Computed values

* CaLiSb (space group #62): DFT-r2SCAN conduction-band effective mass 0.50 m_e
* γ-GaSe (space group #160): DFT-r2SCAN conduction-band effective mass 0.17 m_e; vs measured: GaSe (hexagonal, P63/mmc): electron mass 0.5 m_e (in the basal plane)
* CuAsTe<sub>2</sub> (space group #186): DFT-PBE conduction-band effective mass 0.09 m_e
* VHgO<sub>3</sub> (space group #2): r2SCAN+rVV10 conduction-band effective mass 1.92 m_e
* γ-GeSe (space group #186): r2SCAN+D4 conduction-band effective mass 0.32 m_e
* WCdCa<sub>2</sub>O<sub>6</sub> (space group #14): DFT-r2SCAN conduction-band effective mass 1.17 m_e
* SnPtScLi (space group #216): r2SCAN+rVV10 conduction-band effective mass 1.45 m_e
* AlZnAsSe (space group #25): DFT-r2SCAN conduction-band effective mass 0.20 m_e